Computed values

At the SevenNet-l3i5+D3(BJ) (machine-learned potential) level, KRbPdO2 [C2/m] shows a volume of 17.3 Å³/atom. According to SCAN+rVV10, MgZn2S2Se [Imm2] has a volume of 21.2 Å³/atom. According to r2SCAN, RbKPdH2 [I4mm] has an energy of formation of -0.30 eV/atom. At the PBEsol level, Rh2NiAl3 [P4/mmm] shows a density of states within about 0.2 eV of the Fermi level of 0.420 states/eV per atom, a Drude plasma energy (mean over directions) of 4.972 eV, a Drude plasma energy (in the basal plane) of 5.119 eV, a Drude plasma energy (along c) of 4.663 eV, a resistivity times mean free path, ρλ (mean over directions) of 12.09 10⁻¹⁶ Ω m² and a resistivity times mean free path, ρλ (in the basal plane) of 13.12 10⁻¹⁶ Ω m². According to HISS, MgHg4Se5 [I-4m2] (in the MgHg4S5 lattice) has a computed smallest direct gap of 1.004 eV. At the HSE06 level, LaNiPdAs2 [I-4m2] ((110) plane strained biaxially by +1.5%) shows a density of states within about 0.2 eV of the Fermi level of 0.276 states/eV per atom, an energy relative to the unstrained cell of 4.145 meV/atom and a mean in-plane stress, positive in tension of 2.299 GPa. At the PET-OMAD-S (machine-learned potential) level, TaHfWMo [F-43m] shows a shear modulus (Hill average) of 40.96 GPa, a Young's modulus (Hill average) of 114.5 GPa, an elastic constant C11 of 247.8 GPa, an elastic constant C12 of 155.9 GPa, an elastic constant C44 of 37.92 GPa and a Poisson's ratio (Hill average) of 0.398. According to LDA, Ga7P5Sb2 [R3m] (in the In7P5Sb2 lattice) has a computed band gap of 0.00 eV. At the HSE06 level, Ni3ZnAl2 [P4/mmm] (remark: without LO-TO splitting) shows a top optical phonon of 340 cm-1. At the PBEsol level, HfScPdAu3 [Imm2] shows a volume of 17.5 Å³/atom. According to r2SCAN, LiLa2AuO2Se2 [P-4m2] (+0.8% biaxial strain in the (001) plane) has a strain normal to the (001) plane of -0.916 %. According to BEEF-vdW, Ti2InS [R3m] has a density of states within about 0.2 eV of the Fermi level of 0.854 states/eV per atom and a mean Fermi velocity of 2.426 10⁵ m/s. At the r2SCAN level, Ta2Co [I4/mcm] shows a resistivity times mean free path, ρλ (along c) of 12.70 10⁻¹⁶ Ω m². According to HSE06, BaSr2Zn3O6 [C2] has a computed band gap of 3.82 eV. According to LDA, ZrCuSn [P-6m2] (remark: doubtful: it includes the strain energy of another functional's geometry) has an energy of formation of -0.41 eV/atom. According to r2SCAN, FrLuSe2 [P6_3/mmc] has a static permittivity of 12.0.